Formula & Symmetry & Case & Functional & Remark & Result \\
\hline
tetragonal lanthanum dicarbide & - & B(C) center, 1 of 16 replaced & PET-OMat-S (machine-learned potential) & - & energy of substitution 0.88 eV \\
Ga4Al2N5P & P3m1 & neutral Al vacancy (next to 1 N), 36-atom cell & DFT (LDA) & - & DOS within ~0.4 eV of E_F 0.057 states/eV per atom \\
trigonal TaNb2C3 & P-3m1, No. 164 & W(Nb) center, 1 of 8 replaced & DFT (PBE) & - & unit-cell parameter a 3.160 Å; c-axis length 7.740 Å; mean dopant–neighbour distance over the 6 closest atoms 2.216 Å; relative variation of the volume per atom -0.632 % \\
monoclinic Hf2N2O(100) surface & C2/m, No. 12 & 17.8 Å thick film & PBE0+D3(BJ) & - & valence band maximum below the vacuum level 5.75 eV \\
orthorhombic ZnSn2O5(001) surface & Cmcm, No. 63 & 15.4 Å thick film & revTPSS & doubtful: it includes the strain energy of another functional's geometry & surface energy γ 1.70 J m-2 \\
orthorhombic PdNiInSb(100) surface & Pmn21, No. 31 & 3.6 Å thick film & DFT (PBEsol) & - & DOS within ~0.2 eV of E_F 0.667 states/eV per atom \\
monoclinic Si2CGe(010) surface & Cm, No. 8 & 5.2 Å thick film & DFT (LDA) & doubtful: it includes the strain energy of another functional's geometry & surface energy γ 1.50 J m-2 \\
orthorhombic LuRuB4 & Pbam, No. 55 & C(B) center (site 1 of 4), 6.25% C substitution & r2SCAN+D3(BJ)-ATM & - & DOS within ~0.4 eV of E_F 0.214 states/eV per atom \\
trigonal TiSSe & P3m1, No. 156 & 2D slab, 3 monolayers & PBE+D3(BJ) & - & average nearest-neighbor distance 2.451 Å; out-of-plane distance between the outermost atoms 14.53 Å; mean interlayer distance 5.770 Å \\
orthorhombic ordered MgS0.5Se0.25Te0.25 & Cmmm, No. 65 & V(Se)^0 center, 32 atoms/cell & B3LYP & - & calculated max. energy gap near E_F 1.673 eV; calculated E_gap (HOMO-LUMO) 1.673 eV \\
trigonal GeSi3C3Sn & P3m1, No. 156 & - & DFT (PBEsol) & - & DOS within ~0.4 eV of E_F 0.161 states/eV per atom \\
rhombohedral ordered Hf0.4Zr0.2Ti0.4N & R3m, No. 160 & Sn(Zr) center, 1 of 4 replaced & MACE-MPA-0 (machine-learned potential) & - & energy of substitution 6.01 eV \\
tetragonal ordered Mg0.25Cd0.5Zn0.25Te & I-4, No. 82 & - & hybrid DFT (HSE06) & - & calculated max. energy gap near E_F 2.089 eV; calculated E_gap (HOMO-LUMO) 2.089 eV \\
CdHgS2 & R3m & (11-20) surface, 8.4 Å film & DFT (PBE) & - & average nearest-neighbor distance 2.508 Å; film thickness (nucleus to nucleus) 6.778 Å; shortest nearest-neighbor distance 2.488 Å \\
orthorhombic TiCrO4(010) surface & Cmmm, No. 65 & 6.5 Å thick film & SevenNet-0 (machine-learned potential) & - & surface energy γ 0.27 J m-2 \\
monoclinic Ge2Si7C & Cm, No. 8 & V(Ge)^0 center (next to 2 Ge and 2 Si), relative to the pure elements, supercell of 30 atoms & DFT (PBEsol) & - & E_f 1.59 eV \\